Calculated properties

Within r2SCAN meta-GGA, Zn$_2$Cr$_3$O$_8$ in C2/m is found to have a formation energy of -2.0 eV per atom.
A 2D slab of BaPbI in R$\bar{3}$m (1 layer) was studied in r²SCAN+D3(BJ), where its formation energy equals -1.4 eV per atom.
Within DFT-LDA, FeCo$_4$Ni$_4$ in I4/mmm (remark: doubtful: it includes the strain energy of another functional's geometry) is found to have a formation energy of 0.0 eV per atom.
Fe$_8$Pt$_6$CoPd in P$\bar{1}$ was studied in PET-OMat-S (machine-learned potential), where its formation energy equals -0.2 eV per atom.
Within r2SCAN meta-GGA, Ag$_2$CdSnS$_3$Se in Cm is found to have a formation energy of -0.5 eV per atom.
Mo$_6$Ag in Fmmm was studied in optPBE-vdW (remark: doubtful: it includes the strain energy of another functional's geometry), where its formation energy equals 0.1 eV per atom.
sodium cyanamide in C2/m was studied in r²SCAN+D3(BJ), where its formation energy equals -0.6 eV per atom.
Within GGA-PBEsol, In$_5$As$_2$Sb$_3$ in Cm is found to have a formation energy of -0.1 eV per atom.
Within r²SCAN-L, Mo$_2$As$_2$P in Cm (remark: doubtful: it includes the strain energy of another functional's geometry) is found to have a formation energy of -0.3 eV per atom.
RbBa$_2$TaO$_5$ in Immm was studied in HSE06 hybrid DFT, where its formation energy equals -2.8 eV per atom.
Within SCAN+rVV10, CaTi$_2$In$_4$ in I4/mmm is found to have a formation energy of -0.4 eV per atom.
TaMo in C2/m was studied in r²SCAN+SOC (remark: doubtful: it includes the strain energy of another functional's geometry), where its formation energy equals -0.2 eV per atom.